Calculated properties

DFT-PBEsol predicts that Li on the Cu site (Li_{Cu}) in Ca4Cu (space group P-1, #2) (1 in every 6 substituted) has a density of states within about 0.4 eV of the Fermi level of 1.030 states/eV per atom.
MACE-MPA-0 (machine-learned potential) predicts that Ga2AlAsTeS2 (space group Cm) has a shear modulus (Hill average) of 22.95 GPa, a Young's modulus (Hill average) of 59.20 GPa, a highest zone-centre vibration of the computed cell of 348.1 cm⁻¹, an energy of mixing from Ga2AlAsTe3 and Ga2AlAsS3 in the Cm structure of 25.03 meV/atom, a Poisson's ratio (Hill average) of 0.290 and a longitudinal speed of sound in a polycrystal of 4.339 km/s.
optB86b-vdW gives Ga substituting for Cr in rock-salt CrN (space group Fm-3m) (1 in 16) (remark: not the ground state; doubtful) a net spin moment of the cell of 29.62 μB.
r2SCAN+SOC gives HfIrIn (space group P-62m) a formation energy of -0.69 eV/atom.
DFT-PBEsol gives Zr on the Sc site (Zr_{Sc}) (site 1 of 2) in Sc3Te4 (space group Cmmm, #65) (1 in every 12 substituted) a substitution energy of 0.93 eV.
DFT (LDA) predicts that Ge on the N site (Ge_{N}) (site 4 of 6) in SrMoN3 (space group P1, #1) (1 in every 18 substituted) has a net spin moment of the cell of 0.927 μB and a largest spin moment on one atom of 0.245 μB.
DFT-r2SCAN gives TiMoCo6 (space group Pmm2, #25) (remark: doubtful) a lattice constant a of 4.153 Å, a lattice constant b of 4.919 Å, a lattice constant c of 4.592 Å, a density of 8.805 g/cm³, a mean distance to the nearest neighbour of 2.425 Å and a mean distance from Mo to its 12 nearest neighbours of 2.577 Å.
mBEEF gives MgFe3C (space group Pm-3m, #221) (remark: doubtful) a volume of 11.5 Å³/atom.
DFT-r2SCAN gives Mg3Ag2Ga4Al2 (space group P-3m1, #164) a formation energy of -0.08 eV/atom.
DFT-PBEsol gives Ir4Co6AgRh (space group Fmm2) a volume of 12.5 Å³/atom.
DFT-HSE06 gives a (010)-oriented PtSeTe surface (space group P21/m, #11) (9.8 Å thick) (remark: doubtful) a density of states within about 0.2 eV of the Fermi level of 0.252 states/eV per atom.
PET-OMat-S (machine-learned potential) gives a neutral Al vacancy in In3AlAs2Sb2 (space group Pmm2) (32-atom cell, from the pure elements) a formation energy of 2.45 eV.
DFT-HSE06 predicts that a (100)-oriented RbO8 surface (space group C2/m, #12) (10.5 Å thick) has a calculated band gap of 0.00 eV.
MACE-MPA-0 (machine-learned potential) gives a (110)-oriented lanthanum dititanate surface (space group C2/m, #12) (11.6 Å thick) a surface energy of 0.79 J/m2.
DFT-PBEsol gives Mn on the Ni site (Mn_{Ni}) (site 1 of 4) in Fe4Pt3Ni7 (space group P4/mmm, #123) (Mn doping level: 7.14%) a lattice constant a of 2.599 Å, a lattice constant c of 24.59 Å, a mean distance from the doped site to its 12 nearest neighbours of 2.619 Å and a change in volume per atom of 0.581 %.
DFT (LDA) predicts that the (100) surface of ZrTiN (space group Pmn21) (6.3 Å film) has a density of states within about 0.2 eV of the Fermi level of 0.969 states/eV per atom.